hybrid DFT (HSE06) run on Ba3SrCa4Bi4S2 in Amm2 finished: mean nearest-neighbour (NN) separation for barium = 3.162 angstrom
DFT (r2SCAN) run on ordered Ba0.5Sr0.5LaNSe in Pc finished: mean nearest-neighbour (NN) separation for barium = 2.829 angstrom, mean nearest-neighbour (NN) separation for strontium = 2.701 angstrom